Si0.5Ge0.5(100)-(2×1), with one H on each dimer atom, etch step (*Ge)2(*SiH)GeH + H(g) → (*Ge)2GeH2 + *SiH• (H• breaking the Ge-Si dimer bond, from the Ge side), 1.22 nm² cell by r2SCAN+rVV10 (remark: not checked against measurements; one random arrangement of the alloy) -> product energy with respect to the separated reactants -1.21 eV
Mo(321) surface with a cyclopentadienyl adlayer, A = 1.11 nm² by RPBE//rev-vdW-DF2 (remark: not checked against measurements) -> mean formation energy per adsorbate at 0.9 per nm², against CH4(g) and H2(g) 4.66 eV, mean formation energy per adsorbate at 1.8 per nm², against CH4(g) and H2(g) 4.75 eV, mean formation energy per adsorbate at 2.7 per nm², against CH4(g) and H2(g) 5.01 eV, mean formation energy per adsorbate at 3.6 per nm², against CH4(g) and H2(g) 5.77 eV
the aqueous cleavage of the Si-Br bond of Si(SiH3)3-Br (a cluster model of silicon after a halogen's etch) by HF, 3 further explicit waters, etchant at 1 mol/L, associative path by DLPNO-CCSD(T)/CBS//B3LYP-D4 plus ωB97M-V/SMD solvation (remark: this method missed its lab check; rough, as its top isn't a saddle) -> Gibbs free energy barrier at 25 °C (largest rise from the reactants or any preceding minimum) 50.6 kJ mol⁻¹, log10(k_Eyring/s⁻¹) per bond at 25 °C with 1 mol/L etchant 3.9
amorphous multicomponent oxide with In, Ga and Zn cations in a mole ratio of 3:1:2, O atom (bonded to 2 Ga and 2 Zn; 3.18 Å from the defect) at an O vacancy (charge +2; the missing O was bonded to 2 In and 1 Ga; nearest metals Ga at 2.4 Å, In at 2.6 Å, Ga at 3.2 Å, In at 3.3 Å and Zn at 3.4 Å) by HSE06 on r2SCAN geometries (remark: such values missed their lab check; a learned potential made the glass) -> electric quadrupole coupling constant C_Q of the O-17 nucleus -2.98 MHz
Cu (Fm-3m), Ga on Cu's site next to a vacancy of Cu, in the lowest form on its migration path by RPBE (remark: a rival form or path lies close; the same calculation in PBEsol missed its lab check) -> minimum principal component of the elastic dipole tensor (positive = expansive) -1.1 eV, second-largest principal component of the elastic dipole tensor (positive if the defect expands the lattice) -1.1 eV, maximum eigenvalue of the elastic dipole tensor Pij (positive = expansive) -0.8 eV
bcc W(100) after random deposition of 8.1 O atoms/nm² and subsequent annealing, 2 structures sampled and averaged, surface repeat unit of 161 Å² by r2SCAN (remark: not checked against measurements; the bare face reconstructs in this cell) -> share of surface-reflected electrons that conserve k∥ 0.43, share of reflected electrons that change band 0.40
gaseous Mo(OH), name: hydroxomolybdenum by r2SCAN-D4//ωB97X-D3(BJ) (remark: not checked against measurements) -> IE_v 7.85 eV, adiabatic ionization energy 7.76 eV, electron affinity (vertical) 0.45 eV, EA_ad 0.49 eV, VDE (anion) 0.49 eV
otherwise H-covered 4H-SiC(0001) with bilayer steps, reaction C2H4(g) → C2H4* (addition to dangling bonds; one C atom bonds to each site) at an atom of a step's edge and the lower terrace's nearest (bare C and bare Si), 2.62 nm² cell by transition-state theory on HSE06-D3(BJ)//r2SCAN+rVV10 (remark: r2SCAN+rVV10 missed its lab check on barriers) -> log10 of the reaction rate per free site in s⁻¹ from the gas at 1 Torr and 1100 °C 3.6, log10 of the reaction rate per free site in s⁻¹ from the gas at 1 Torr and 1350 °C 3.6, log10 of the reaction rate per free site in s⁻¹ from the gas at 1 Torr and 1600 °C 3.6
amorphous SiO2 with a methylated surface, used as a model of SiOCH, having 2.8 Si-CH3 and 1.4 OH per square nanometer, reaction O-H* + APTES → O-Si(OEt)2(C3H8N)* + EtOH (APTES = (3-aminopropyl)triethoxysilane), supercell area of 1.45 nm² by r2SCAN+rVV10 (remark: one patch of a glass that a learned potential made; the slab may have a lower form) -> newly formed Si-O bond length in the product 1.63 angstrom
CH3CH2CH2* dissociation to CH3CH2CH* + H* on the TiN(100) surface exposing both N and Ti by r2SCAN+rVV10//rev-vdW-DF2 (remark: the same calculation in rev-vdW-DF2 missed its lab check) -> forward activation barrier from the adsorbed reactant 2.10 eV
NH2 overlayer on Ir(111), A = 1.03 nm² by RPBE//rev-vdW-DF2 (remark: lies above a mixture of thinner and denser layers in rev-vdW-DF2) -> mean formation energy per adsorbate at 12.6 per nm², against NH3(g) and H2(g) 0.74 eV, mean formation energy per adsorbate at 13.6 per nm², against NH3(g) and H2(g) 0.87 eV
Si2H6 on Ru(0001)-(1×1)-H with H in fcc hollow sites, coverage 0.99 × 10¹⁴ cm⁻², molecular state by r2SCAN+rVV10 -> d_min(H_ads···Ru_surf), nonbonded 3.38 angstrom, largest Δr(Si–Si) upon adsorption 0.017 angstrom, largest change in Si–H bond distance upon adsorption 0.001 angstrom
gaseous Au(CO), name: carbonylgold by B2GP-PLYP-D3(BJ)//ωB97X-D3(BJ) (remark: not checked against measurements) -> IE_v 7.97 eV, adiabatic ionization energy 7.57 eV, electron affinity (vertical) 1.41 eV, EA_ad 1.68 eV, VDE (anion) 2.19 eV
amorphous SiOCN with 11 at.% H (Si40O40N18C10H14 model), one Cl2 molecule, most stable location in one simulation box, center-to-nearest-atom distance in undisturbed glass: 3.14 Å, shortest contact: Cl···H 2.40 Å by PBE0-D3(BJ) on r2SCAN+rVV10 geometries (remark: not checked against measurements; the glass is a bond-switching model; for the intact gas, which may also react with the glass) -> binding energy of the dissolved species in the host (free gas as zero, negative if bound) -0.71 eV
AlH2(N(CH3)3)(a) → AlH(N(CH3)3)(a) + H(a) on RhAl (110) with Al/Rh termination by optB88-vdW//rev-vdW-DF2 (remark: this method puts whole depositions too far uphill) -> reaction energy at infinite separation of the adsorbed species 0.01 eV
Mo2Zr Laves phase, single-crystalline, specularity parameter p = 0, average over crystal orientations by r2SCAN + SOC + a Boltzmann size-effect model (remark: not checked against measurements; its bulk resistivity comes from a calculation that missed its lab check) -> resistivity of a 5 nm wide square wire at 295 K 36.5 μΩ·cm, resistivity of a 10 nm wide square wire at 295 K 24.5 μΩ·cm, resistivity of a 20 nm wide square wire at 295 K 18.5 μΩ·cm, resistivity of a 50 nm wide square wire at 295 K 15.0 μΩ·cm
the aqueous equilibrium [CoF3(H2O)3] + F⁻ ⇌ [CoF4(H2O)2]⁻ + H2O by r2SCAN-D4/SMD//B3LYP-D4 with no outer waters (remark: the same calculation in ωB97M-V/SMD missed its lab check; the method's mean absolute error on like measurements is 8.8 log units) -> log stability constant (log₁₀ K) at 25 °C 13.4
Br replacing one Ni atom at a depth of 4.4 Å in Ni-terminated δ-Ni2Si(100), shortest axis b, longest axis c by rev-vdW-DF2 (remark: metastable, as a structure with a displaced host atom lies over 1 eV lower) -> vertical offset of Br above the highest atoms of the clean substrate -3.99 angstrom, Br displacement from the ideal lattice site 0.46 angstrom, nearest-neighbor Br–Ni distance 2.40 angstrom, nearest-neighbor Br–Si distance 2.69 angstrom, Bader net atomic charge Q(Br) -0.35 e, Δr_max (host atoms) 0.63 angstrom
amorphous HfO2 substrate (OH density 6.7/nm²) after the Ru(EtCp)2 precursor chemisorbs on O-H* and loses one ligand as EtCpH to leave O-Ru(EtCp)*, reaction Ru(EtCp)* + H2 → RuH* + EtCpH, supercell area of 1.19 nm² by HSE06-D3(BJ)//r2SCAN+rVV10 (remark: not checked against measurements; from a constrained structure, not a true saddle; one patch of a glass that a learned potential made) -> transition-state energy referenced to the reactants at infinite separation 0.97 eV
sinoite (disilicon dinitride oxide), zinc substitutional on silicon (Zn_Si), charge -1, spin 1/2, about C1 symmetry, nucleus: Si with 1 O at 1.62 Å and 3 N at 1.71 to 1.73 Å, 1.73 Å from the atom with the most spin, the lower in isotropic coupling's size of 2 such by r2SCAN on HSE06 geometries (remark: the isotropic part lacks core polarization) -> isotropic hyperfine constant a(²⁹Si) 26.3 MHz, anisotropic HF interaction constant b for ²⁹Si (defined by A∥ = a + 2b) 0.29 MHz
reaction CHClI(g) → CClI(g) + H(g) by B2GP-PLYP-D3(BJ)//ωB97X-D3(BJ) (remark: not checked against measurements) -> energy required to break the bond at T = 0 K 3.79 eV
Si(110) with H termination away from the reaction site, reaction SiH3CH3(g) → SiH3* + CH3* (dissociative adsorption) at two bonded surface atoms (bare Si and bare Si), surface supercell of 1.25 nm² by HSE06-D3(BJ)//r2SCAN+rVV10 with a ωB97M-V cluster correction (remark: not checked against measurements) -> binding energy before reaction (negative if bound) -0.57 eV, E_rxn (product vs. separated reactants) -2.37 eV
non-crystalline In-Zn oxide of metal composition In:Zn = 1:1, Zn atom (bonded to 5 O; to 4 O without the defect; 2.11 Å from the defect) at an O vacancy holding one H (charge +1; as H on metal; the missing O was bonded to 1 In and 3 Zn; nearest metals Zn at 1.9 Å, Zn at 2.0 Å, Zn at 2.1 Å, Zn at 2.7 Å and In at 3.0 Å) by LAK on r2SCAN geometries (remark: such values missed their lab check; a learned potential made the glass; includes a lasting rearrangement of the glass) -> nuclear quadrupole coupling constant C_Q of ⁶⁷Zn 35.8 MHz
bare Ru(0001) versus amorphous SiO2 with 4.1 OH per nm², initial uptake of (2,4-dimethylpentadienyl)(ethylcyclopentadienyl)ruthenium after the inhibitor butanal (100 Pa; a full layer wherever it stays), precursor at 10 Pa by transition-state theory on r2SCAN+rVV10 (no better than guessing on published processes) (remark: this method missed its lab check on sticking probabilities; first steps on ideal surfaces, not a film's selectivity; one patch of a glass that a learned potential made; the limits are for a further step that takes 1 s or no time; the slab has a lower form; this approach missed its lab check on selectivity; uptake on Ru(0001) may be too high; uptake on SiO2 is rough) -> lower bound on log10(r_uptake on Ru(0001) / r_uptake on SiO2) at 150 °C -10.9, upper bound for the uptake rate on Ru(0001) relative to that on SiO2, as log10, at 150 °C -3.2